Calculated properties

formula	system	functional	remark	quadrupole coupling C_Q of ¹⁷O [MHz]	field-gradient asymmetry η
low-density a-InGaZnO4 (ρ = 4.75 g/cm³)	O atom (bonded to 1 In, 1 Ga and 1 Zn at 1.80 to 2.02 Å), pristine, quenched model 5	r2SCAN	such values missed their lab check; a learned potential made the glass	4.60	0.63